Compound; Case; Theory; Remark; Initial-state ΔBE(O 1s) vs. the O mean in the defect-free film [eV]; Initial-state O 1s core-level shift (CLS) from the same atom's binding energy in the pristine structure [eV]
amorphous InGaZnO₄ quenched at 270 K/ps; "O atom (bonded to 1 In, 1 Ga and 2 Zn; 2.79 Å from the defect) at interstitial H (charge -1; as H on metal; nearest metals Zn at 1.7 Å, Zn at 1.7 Å, Zn at 2.4 Å, Zn at 2.5 Å and Zn at 3.0 Å)"; DFT (r2SCAN); "not checked against measurements; a learned potential made the glass; usually not the lowest form at this charge; without the cell's charged background, about 0.2 eV higher per unit of positive charge; with the core hole its sign may differ"; 0.38; 0.04